Computed values

Q: What does r2SCAN with HSE06 band edges give for a V_Bi center in Cr4BiRbO14 (P2_1/c) (assuming phase equilibrium with the bulk decomposition products)?
A: The formation energy with the Fermi level at midgap is 3.43 eV.

Q: What does r2SCAN+rVV10 give for Bi2AsS2(20-1) surface (C2/m) (outermost layer Bi, subsurface S, from the bulk band edges)?
A: The IP is 4.15 eV.

Q: What does HSE06 hybrid DFT give for the (113) surface of Cu2MgSiSe2S2 (Fmm2) (ending in Cu over S, from the bulk band edges)?
A: The IP is 5.86 eV.

Q: What does r2SCAN meta-GGA give for O on F's site next to Y on Ca's site in CaF2 (Fm-3m)?
A: The E_bind (> 0 is attractive) for O_F^0 + Y_Ca^+ -> (O_F-Y_Ca)^+ is 0.09 eV and the E_bind (> 0 is attractive) for O_F^- + Y_Ca^+ -> (O_F-Y_Ca)^0 is 1.13 eV.

Task: estimate the r2SCAN meta-GGA result for a disordered solid solution of CoGa0.767Al0.233 (Pm-3m).
Answer: E_f -0.27 eV/atom

Q: What does r2SCAN with HSE06 band edges give for an Y_i center in Y3LuO6 (C2) (remark: further charges may be stable)?
A: The (3+/2+) level relative to the valence band maximum is 3.91 eV, the (3+/2+) level's depth below the conduction band minimum is 1.69 eV, the (2+/0) level relative to the valence band maximum is 4.47 eV, the (2+/0) level's depth below the conduction band minimum is 1.12 eV, the acceptor ionization energy (0/-) is 5.06 eV and the (0/-) level's depth below the conduction band minimum is 0.53 eV.

Q: What does r2SCAN+rVV10 with HSE06 band edges give for In vacancy in AgMg2InTe4 (I-42m)?
A: The unpaired-spin count for q = +2 is 1, the unpaired-spin count for q = +1 is 0.00, the unpaired-spin count for q = 0 is 1, the unpaired-spin count for q = -1 is 2, the unpaired-spin count for q = -2 is 1 and the unpaired-spin count for q = -3 is 0.00.

Task: estimate the r2SCAN meta-GGA result for a self-localized electron in Zr2ON2 (P1) (remark: no self-trapped carrier was found).
Answer: polaron binding energy 0.00 eV

Q: What does PBE0 give for the Cl_O-Be_Ga complex in beta-gallium sesquioxide?
A: The (2+/+) level relative to the valence band maximum is 0.73 eV and the (+/0) level relative to the valence band maximum is 0.94 eV.

Q: What does r2SCAN meta-GGA give for monoclinic fergusonite-type holmium orthoniobate(11-1) surface (outermost layer O, subsurface Ho, from the bulk band edges) (remark: 4f levels left out)?
A: The IP is 5.96 eV.

Task: estimate the r2SCAN meta-GGA result for Fe2Zr2Hf3(20-1) surface (C2/m) (outermost layer a half-occupied layer of Zr, subsurface Hf).
Answer: mean tensile surface stress (τ11 + τ22)/2 0.6 N/m

Q: What does HSE06 hybrid DFT give for the N_Te-Cl_Te complex in cubic zinc telluride?
A: The E_bind (> 0 is attractive) for Fermi energy at the valence band edge is 0.54 eV, the E_bind (> 0 is attractive) for Fermi energy at mid-gap is 0.54 eV and the E_bind (> 0 is attractive) for neutral pair from neutral constituents is 2.78 eV.